First-principles data

Compound, Symmetry, System, Method, Result
KLiZn2As2, P-3m1, -, r2SCAN+rVV10, magnetization M 0.00 μB per atom
Bi2O9Se2, P-1, -, r2SCAN, magnetization M 0.00 μB per atom
RuTiP (11-21), P-62m, -, r2SCAN+rVV10, surface energy per unit area 2.03 J m-2
Rh3HfB, Pm-3m, -, r2SCAN, compression modulus 243 GPa
AuCuBaO4, C2/m, -, r2SCAN, formation energy from the elements -1.27 eV per atom
NbLiO2, R3m, -, "r2SCAN, static, by perturbation theory", static powder d_eff 45.91 pm/V; maximum static SHG coefficient for parallel polarizations 66.51 pm/V
La2Rh5PtB4, Pmmm, -, r2SCAN, V/N 13.8 Å³ per atom
Ga6GeAs4Se5, Imm2, -, r2SCAN, V/N 24.0 Å³ per atom
HgNbHSe2, P-6m2, "carriers: electrons, per-atom: 0.05", r2SCAN, Tc at 0.05 e/atom electron doping (r2SCAN) 3.8 K; r2SCAN-based critical temperature for superconductivity in anisotropic theory under n-type doping of 0.05 electrons per atom 4.0 K; EPC constant λ at an n-type doping level of 0.05 electrons/atom (r2SCAN) 0.58; α²F-weighted log-average phonon energy from r2SCAN with 0.05 excess electrons per atom 17.5 meV
PdMgLa4, F-43m, -, PBEsol, V/N 30.3 Å³ per atom
Ti3Hf2GeO12, Cmm2, -, Boltzmann equation in r2SCAN, "wave-like tunneling fraction of the lattice thermal conductivity at 300 K from the Boltzmann transport equation with r2SCAN 26.00 %; κL anisotropy (max/min) at 300 K from the r²SCAN phonon BTE 1.24; lattice contribution to the thermal conductivity along the least conducting axis at 300 K, calculated by solving the BTE with the r²SCAN functional 3.07 W/m-K; mode-averaged phonon linewidth normalized by frequency at 300 K with the r2SCAN meta-GGA 5.2 %; r2SCAN direction-averaged lattice thermal conductivity κL at 300 K 3.34 W/m-K"
Al4Si, R-3m, -, r2SCAN, theoretical bandgap energy 0.00 eV
WTiZnO6, P1, -, HSE06, V/N 12.4 Å³ per atom
LiBaAlV2Si3O12, P21, -, r2SCAN+U, shear elastic modulus 45 GPa; elastic modulus 118 GPa
GaN, R3m, -, G0W0@r2SCAN (with r2SCAN's spin-orbit coupling added), "theoretical G0W0+SOC direct band gap 3.41 eV; theoretical ΔEg (direct minus fundamental, SOC-corrected G0W0) 0.00 eV"
UKS3, Pnma, -, "r2SCAN with independent particles and HSE06's gap, where absorption reaches 1 per μm", E(α = 1 μm⁻¹) 1.77 eV